Simulation summary

Task: estimate the PBEsol ΔSCF on r²SCAN+rVV10 geometries result for an Al atom (bonded to O and 2 C, and to O of the surface) of intact adsorbed AlMe2(OiPr) on bare monoclinic HfO2(-111) (coverage 0.76 per nm²) (remark: its lab check passed, but had no case like this; its calibration, in a metal, may not carry over).
Answer: Al 2p3/2 core-level binding energy (CLBE, from the surface's pre-adsorption vacuum level, aligned to one measured peak) 78.17 eV

Task: estimate the r²SCAN+rVV10 result for the reaction N-AlMeCl* + H → N-AlMe* + HCl (ligand's removal by a hydrogen atom; following N-H* + AlMe2Cl → N-AlMeCl* + CH4; the grafted Al is bonded to one N and one NH2 of the surface) on AlN(10$\bar{1}$0) with every surface Al capped by one NH$_{2}$ and every surface N by one H (simulation cell of area 0.93 nm²) (remark: not checked against measurements; includes a rearrangement after desorption).
Answer: desorption energy of the gas-phase product -0.29 eV

Task: estimate the RPBE//r²SCAN+rVV10 result for the reaction In-O-H* + TiCl4 → In-O-TiCl3* + HCl (next cycle's ligand exchange; following O-H* + InMe3 → O-InMe2* + CH4 and then O-InMe2* + H2O → O-InMe(OH)* + CH4 and then O-InMe(OH)* + H2O → O-In(OH)2* + CH4; the grafted In is bonded to one O and one OH of the surface) on α-cristobalite SiO2(101) with 4.9 single silanols per nm² (1.63 nm² cell) (remark: not checked against measurements; other bonds change too; the starting surface has a lower form).
Answer: energy of reaction ΔE$_{r}$ (reactants and products both separated) -0.19 eV, energy of reaction with all products still adsorbed, relative to the isolated reactants -0.14 eV and desorption energy of the gas-phase product -0.05 eV

Q: What does r2SCAN meta-GGA give for the 11 O atoms (those within 4 Å of the defect) at interstitial H (charge -1; as H on metal; nearest metals Zn at 1.6 Å, Zn at 1.9 Å, In at 2.2 Å, Zn at 3.0 Å and In at 3.4 Å) in amorphous In-Zn mixed oxide with a molar In-to-Zn ratio of 1:2 (remark: not checked against measurements; a learned potential made the glass; usually not the lowest form at this charge; without the cell's charged background, about 0.2 eV higher per unit of positive charge)?
A: The mean O 1s binding energy shift in the initial-state approximation, relative to the same atoms without the defect is -0.03 eV.